Calculated properties

Compound & Symmetry & Functional & Result \\
\hline
SrBi(BF$_{4}$)F$_{6}$ & P2$_{1}$/c & DFT-HSE06 & theoretical least direct gap 4.95 eV; theoretical band gap with spin-orbit coupling 4.99 eV; theoretical least direct gap with spin-orbit coupling 4.99 eV \\
Na2Pa2USe6 & C2/m & r²SCAN+rVV10 & theoretical least direct gap 0.12 eV; theoretical band gap with spin-orbit coupling 0.10 eV \\
CsTc(PO4)2 & R-3 & DFT-HSE06 & theoretical least direct gap 1.65 eV \\
CoI$_{2}$F$_{2}$ & Cmmm & DFT-HSE06 & theoretical least direct gap 0.17 eV \\